Calculated properties

## In4Sr4AsP3 (space group Pm)
PET-OMAD-S (machine-learned potential) results
E_f: -0.76 eV atom⁻¹

## Ti2Ta3Si4 (space group P21/c)
DFT-PBEsol results
E_f: -0.72 eV atom⁻¹

## Y2NdO4Cl (space group P4/mmm)
DFT-PBEsol results
E_f: -3.28 eV atom⁻¹

## Sn4CuAuPd2 (space group P-31m)
DFT-PBEsol results
E_f: -0.35 eV atom⁻¹

## AlInCoRh (space group F-43m)
DFT-HSE06 results
remark: doubtful: it includes the strain energy of another functional's geometry
E_f: -0.41 eV atom⁻¹

## GaAlNi4Ti2 (space group P4/mmm)
DFT-PBEsol results
E_f: -0.47 eV atom⁻¹

## BiIn5S9 (space group Cm)
r²SCAN+D3(BJ) results
E_f: -0.75 eV atom⁻¹

## ZnP2 (space group R3m)
rev-vdW-DF2 results
E_f: 0.14 eV atom⁻¹
measured: ZnP2 (tetragonal, P41212): formation enthalpy = -101.7 kJ/mol (298 K)

## lutetium disilicate (Lu2Si2O7) (space group C2/m)
DFT-PBEsol results
E_f: -3.30 eV atom⁻¹

## MgTaAg6 (space group P4/mmm)
BLYP results
E_f: 0.19 eV atom⁻¹

## Pb4Hg2S5Se (space group P3m1)
PET-OMat-S (machine-learned potential) results
E_f: -0.31 eV atom⁻¹

## Ni3PtPd3Mn (space group P-4m2)
DFT (LDA) results
remark: doubtful: it includes the strain energy of another functional's geometry
E_f: 0.02 eV atom⁻¹

## zinc-blende Si0.5Sn0.5
r²SCAN+SOC results
E_f: 0.16 eV atom⁻¹

## AgPtK5O2 (space group P4/mmm)
DFT-HSE06 results
remark: doubtful: it includes the strain energy of another functional's geometry
E_f: -0.67 eV atom⁻¹

## Cu2Ni7 (space group P-62m)
DFT-PBEsol results
E_f: 0.09 eV atom⁻¹

## Cr3Fe2O8 (space group R3m)
DFT-PBEsol results
E_f: -1.68 eV atom⁻¹

## SnHf2S3Se3 (space group P3m1)
r²SCAN+rVV10 results
E_f: -1.28 eV atom⁻¹

## Pt3Hf2Si4 (space group P-3m1)
DFT-HSE06 results
remark: doubtful: it includes the strain energy of another functional's geometry
E_f: -0.68 eV atom⁻¹

## InScY2Na4Te8 (space group C2/m)
DFT-r2SCAN results
E_f: -1.31 eV atom⁻¹

## SnMo2S2Se4 (space group P3m1)
DFT-HSE06 results
remark: doubtful: it includes the strain energy of another functional's geometry
E_f: -0.45 eV atom⁻¹

## Mo2ReS4Se2 (space group Cm)
rev-vdW-DF2 results
E_f: -0.71 eV atom⁻¹

## AgCo (space group R-3m), spins ferromagnetic
DFT-PBEsol results
E_f: 0.45 eV atom⁻¹

## Fe5PtNi6 (space group Cmmm)
DFT-PBEsol results
E_f: -0.07 eV atom⁻¹

## CuCo3Cr2 (space group P4/mmm)
DFT-PBEsol results
E_f: 0.08 eV atom⁻¹

## Ga4YLaCa2Si4 (space group C2/m)
MACE-MPA-0 (machine-learned potential) results
E_f: -0.55 eV atom⁻¹

## CaIn2Bi (space group P4/mmm)
DFT-r2SCAN results
E_f: -0.44 eV atom⁻¹

## CeK3As2S8 (space group P2_1/c)
DFT-PBEsol results
E_f: -0.89 eV atom⁻¹

## Fe17La2B3 (space group R-3m)
DFT-PBE results
E_f: -0.01 eV atom⁻¹

## Bi6PtFe (space group C2/m)
PET-OMat-S (machine-learned potential) results
E_f: 0.06 eV atom⁻¹

## Cu3Se2 (space group R32)
DFT-PBEsol results
E_f: -0.10 eV atom⁻¹
measured: Cu3Se2 (P-421m): formation enthalpy = -96.8 kJ/mol (298.15 K, mean of direct synthesis calorimetry and electrochemical cell results)

## Ni4Co (space group R-3m)
r²SCAN-L results
remark: doubtful: it includes the strain energy of another functional's geometry
E_f: 0.00 eV atom⁻¹

## Cd2Cu2Pd (space group R-3m)
DFT-PBEsol results
E_f: -0.07 eV atom⁻¹